Computed values

[PBEsol on HSE06 geometries] Si, Cr(i)-Zn(Si) associate, charge +1, spin 3/2, about C3v symmetry, nucleus: Cr with 1 Zn at 2.45 Å and 9 Si at 2.57 to 2.87 Å, part of the defect and with the most spin (remark: transition-metal guests' couplings missed their lab check; may be spin-contaminated; the orbital term is left out, and may be large): A_iso(⁵³Cr) = 13.7 MHz, axial part (A∥ − A_iso)/2 of the ⁵³Cr hyperfine tensor = 2.48 MHz